Calculated properties

Task: estimate the r²SCAN result for the Mg-In compound MgIn₂ (P2/m).
Answer: interband ε2 at 0.5 eV 161, interband ε2 at 0.75 eV 102, interband ε2 at 1 eV 67, interband ε2 at 1.25 eV 49, interband ε2 at 1.5 eV 36 and interband ε2 at 2 eV 16